Simulation summary

| formula | symmetry | theory | gallium 4s occupation number per atom | centroid of the occupied Ga 4s PDOS (EF = 0) [eV] | gallium 4p occupation number per atom | centroid of the occupied Ga 4p PDOS (EF = 0) [eV] | aluminum 3p occupation number per atom | centroid of the occupied Al 3p PDOS (EF = 0) [eV] |
|---|---|---|---|---|---|---|---|---|
| LaAgGaAl2 | #44 | r2SCAN | 1.1 | -6.93 | 2.4 | -2.64 | 2.2 | -2.98 |